At the PET-MAD-S 1.6 (machine-learned potential) level, TiSiO4 [I-4m2] shows an energy of mixing from TiO2 and SiO2 in the I41/amd structure of 59.71 meV/atom.
At the GGA-PBEsol level, TiSi3O8 [C222] shows an energy of mixing from TiO2 and SiO2 in the I41/amd structure of 48.86 meV/atom.
At the PW91 level, Ti3SiO8 [C222] shows an energy of mixing from TiO2 and SiO2 in the I41/amd structure of 27.04 meV/atom.